Calculated properties

DFT-r2SCAN predicts that the (010) surface of Ni3Sb2As2 [P21/c] (15.9 Å film) has a surface energy of 0.81 J/m^2. DFT-PBEsol predicts that the (110) face of Rb2Pt3S4 [Fmmm, orthorhombic] (slab thickness = 8.3 Å) has a surface energy of 0.94 J/m^2. DFT-PBEsol predicts that the (001) surface of Sr2ZnO3 [C2/c] (5.9 Å film) has a surface energy of 1.05 J/m^2. DFT-HSE06 gives the (100) surface of In2Ga3As2Sb3 [Imm2] (4.3 Å film) (remark: doubtful: it includes the strain energy of another functional's geometry) a surface energy of 0.40 J/m^2. MACE-MPA-0 (machine-learned potential) predicts that the (110) surface of Hf5Ru4Ni [P4/mmm] (4.5 Å film) has a surface energy of 1.92 J/m^2. r2SCAN+rVV10 predicts that the (100) face of CsPb2Cl5 [Immm, orthorhombic] (slab thickness = 4.3 Å) has a surface energy of 0.24 J/m^2. vdW-DF3-opt1 predicts that the (001) face of Ru5PdGa6 [Immm, orthorhombic] (slab thickness = 19.1 Å) (remark: doubtful: it includes the strain energy of another functional's geometry) has a surface energy of 2.00 J/m^2. MACE-MPA-0 (machine-learned potential) gives the (11-20) face of GaAl2As3 [P3m1, trigonal] (slab thickness = 6.0 Å) a surface energy of 0.63 J/m^2. r2SCAN+rVV10+SOC gives the (11-20) surface of VHfNbC3 [P3m1] (7.8 Å film) (remark: doubtful: it includes the strain energy of another functional's geometry) a surface energy of 3.63 J/m^2. SevenNet-0 (machine-learned potential) gives the (010) surface of YIr2B2 [Fddd] (4.6 Å film) a surface energy of 1.39 J/m^2. DFT-PBEsol predicts that the (110) face of ZnMoO4 [P2/c, monoclinic] (slab thickness = 7.2 Å) has a surface energy of 0.60 J/m^2. DFT (LDA) gives the (11-20) face of MgPbSnSe3 [P3m1, trigonal] (slab thickness = 6.2 Å) (remark: doubtful: it includes the strain energy of another functional's geometry) a surface energy of 0.70 J/m^2. SG4 predicts that the (11-20) face of SrIrCoO6 [P312, trigonal] (slab thickness = 5.1 Å) has a surface energy of 0.76 J/m^2. optB88-vdW gives the (110) face of Y2PtIn [P4/mmm, tetragonal] (slab thickness = 10.0 Å) (remark: doubtful: it includes the strain energy of another functional's geometry) a surface energy of 1.14 J/m^2. MACE-MPA-0 (machine-learned potential) predicts that the (010) face of SrPtIn [Pnma, orthorhombic] (slab thickness = 9.1 Å) has a surface energy of 0.71 J/m^2. r2SCAN+D4 predicts that the (100) face of RbCaCl3 [P4/mbm, tetragonal] (slab thickness = 11.1 Å) (remark: doubtful: it includes the strain energy of another functional's geometry) has a surface energy of 0.34 J/m^2. DFT-HSE06 predicts that the (100) face of Ti5In2Sb [I4/mmm, tetragonal] (slab thickness = 8.3 Å) (remark: doubtful: it includes the strain energy of another functional's geometry) has a surface energy of 1.52 J/m^2. rev-vdW-DF2 gives the (001) face of Ta10Nb [C2/m, monoclinic] (slab thickness = 14.2 Å) (remark: doubtful: it includes the strain energy of another functional's geometry) a surface energy of 2.96 J/m^2. DFT-PBEsol predicts that the (100) face of ErRu2Si2 [I4/mmm, tetragonal] (slab thickness = 4.1 Å) has a surface energy of 2.31 J/m^2. DFT-r2SCAN gives the (010) face of Ba2AlSiP [P21/m, monoclinic] (slab thickness = 4.3 Å) a surface energy of 0.47 J/m^2. DFT-PBEsol gives the (010) face of ordered Mg0.25Zn0.75S [Cm, monoclinic] (slab thickness = 5.8 Å) a surface energy of 0.53 J/m^2. PET-OMat-S (machine-learned potential) gives the (001) surface of NpS [Fm-3m] (8.1 Å film) a surface energy of 0.72 J/m^2. DFT (LDA) predicts that the (110) face of PdAuSn [I4mm, tetragonal] (slab thickness = 10.0 Å) (remark: doubtful: it includes the strain energy of another functional's geometry) has a surface energy of 0.76 J/m^2. DFT (LDA) gives the (010) face of ZrSnO4 [C2/c, monoclinic] (slab thickness = 10.6 Å) (remark: doubtful: it includes the strain energy of another functional's geometry) a surface energy of 1.14 J/m^2.